DFT results

[r²SCAN on HSE06 geometries] polar orthorhombic HfO2 in Pca21, #29, titanium incorporated on the hafnium sublattice (Ti_Hf), charge -2, spin 1, about C1 symmetry, nucleus: Hf with 7 O at 2.06 to 2.23 Å, 3.38 Å from the atom with the most spin (remark: hardly checked against measurements for such a metal; the electron may be partly the host's own; the isotropic part lacks core polarization): isotropic ¹⁷⁷Hf hyperfine coupling a = 2.54 MHz, axial ¹⁷⁷Hf hyperfine coupling b (A∥ = a + 2b) = -0.17 MHz